Bi3InO6 (Ia-3) was studied in r²SCAN, where its formation energy equals -1.32 eV/atom.
GaAs with Zn impurities at 10^18.24 cm⁻³, grown at 420 °C under conditions corresponding to 0.6 on a scale from anion-poor (0) to anion-rich (1) was studied in our DFT code (r²SCAN) (remark: an upper limit), where its log10 of the compensating charge per cm³ equals 12.
rhombohedral ScGaO3 (R-3, #148) was studied in r²SCAN, where its computed least direct gap equals 4.98 eV.
Within DD-r²SCANH with spin-orbit coupling, monoclinic Cu2MgGeO4 (C2/c, #15) is found to have an excess of the least direct gap over the band gap by DD-r2SCANH of 0.04 eV.
Within r²SCAN, the (001) surface of CaThSc2Si2 (P4/nmm) is found to have a work function of 2.01 eV.
CaSn(BO3)2 (R-3) was studied in r²SCAN+U, scaled to measurement, where its energy of Mn²⁺'s emission from r2SCAN+U equals 2.27 eV.
rhombohedral ThPI (R-3m, #166) was studied in rev-vdW-DF2, where its formation energy equals -1.25 eV/atom.
cubic MgPt6Ag (Fm-3m, #225) was studied in PBE, where its net magnetic moment equals 0.00 μB/atom.
Within r²SCAN+rVV10, BaCaSb (I4/mmm) is found to have a net magnetic moment of 0.00 μB/atom.
Within r²SCAN+rVV10, the (100) surface of RaHfS3 (Pm-3m) (remark: may be polar) is found to have a surface energy of 0.74 J/m2.
Within r²SCAN, the (001) surface of Hf4IrTl (P4/mmm) (another cut) is found to have a surface energy of 1.46 J/m2.
Within HSE06, rhombohedral CsIn(SeO3)2 (R-3m, #166) is found to have a computed band gap of 5.10 eV.
Within VASP (PBE, initial state), a surface of H3C–Si(O)(O)–Si–NH2 dimers at a strain of −1.5% is found to have a Si 2p shift of the right atom of 0.23 eV.
Within r²SCAN, orthorhombic strontium thioaluminate (Cccm, #66) is found to have a volume of 23.7 Å³/atom.
trigonal Ni3Sb2Se2 (P-3m1, #164) was studied in r²SCAN, where its formation energy equals -0.28 eV/atom.
Within r²SCAN, tetragonal Sr2ZnBeO4 (I-4, #82) is found to have a density of 5.13 g/cm³ and a cohesive energy of 5.02 eV/atom.
The (001) face of tetragonal TiGeSe (P4/nmm, #129) was studied in r²SCAN+rVV10, where its work function equals 5.16 eV.
Within r²SCAN+rVV10, against HSE06's band edges, the point defect As_Se in orthorhombic K4SnSe4 (Pnma, #62) is found to have a defect's deepest level, from the nearer band edge of 1.16 eV, a defect's donor level, below the conduction-band bottom of 2.06 eV and a dopant acceptor level above the valence-band top of 1.51 eV.
trigonal KLiBi2O6 (P-31m, #162) was studied in HSE06+D3, where its formation energy equals -1.18 eV/atom.
Within HSE06 defect energies in mass action, 10^18.65 cm⁻³ Al-doped 4H-SiC from growth at 1600 °C and anion share 0.7 is found to have a log10 of the holes per cm³ of 17.53, a log10 of the compensating charge per cm³ of 13.91 and a supersaturation of -0.531 eV.
tetragonal Hf2RhAu (P4/nmm, #129) was studied in r²SCAN, where its net magnetic moment equals 0.00 μB/atom.
Within r²SCAN+rVV10, cubic Tl3PaSe4 (I-43m, #217) is found to have a net magnetic moment of 0.00 μB/atom.
Within r²SCAN, ScCu4In (F-43m) is found to have a computed band gap of 0.00 eV.
hexagonal TcCoAl4 (P6222, #180) was studied in r²SCAN, where its formation energy equals -0.45 eV/atom.
Within PBE, cubic Pt2Ag (Fd-3m, #227) is found to have a density of 15.77 g/cm³, an energy above competing phases of 62 meV/atom, a cohesive energy of 4.50 eV/atom and a states at Fermi level of 0.41 per eV per atom.
Within our DFT code (PBE), Ti on nitride planes Al·Al·Al·Ga·Al·Al·Al·Al on GaN at −2.4% strain, In in channel plane 2 (remark: planes in order from the GaN) is found to have a sheet density of 18.8 10¹²/cm², a mean barrier height of 1.55 eV and a depth of the electron gas of 3.75 Å.
Within r²SCAN, RhTaO4 (Cmmm) is found to have a volume of 11.2 Å³/atom.
Ga2HfZrSe2 (P4mm) was studied in r²SCAN+rVV10, where its density equals 8.30 g/cm³, its energy above competing phases equals 54 meV/atom, its cohesive energy equals 5.07 eV/atom and its states at Fermi level equals 0.45 per eV per atom.
GeSi alloy (Si content: 45%, Al concentration: 10^17.8/cm³, growth: 600 °C in 10^−1 bar hydrogen, post-growth anneal: 300 °C) was studied in VASP (PBEsol with hybrid band edges) (remark: in holes, at the solubility limit), where its log10 of the doping limit per cm³ equals 19.19.
Within r²SCAN, the (001) face of tetragonal RbIr2Sb2 (I4/mmm, #139) is found to have a surface energy of 0.29 J/m2.
the cation-first Al2AsSb-on-Ga3InAs4 heterojunction at a strain of −1.2% was studied in our DFT code (PBE) (remark: positive if it keeps its carrier in the second material), where its valence band offset equals -0.107 eV and its conduction band offset equals 0.421 eV.
tetragonal NdCuOSe (P4/nmm, #129) was studied in r²SCAN, where its shear modulus equals 34 GPa and its Young's modulus equals 91 GPa.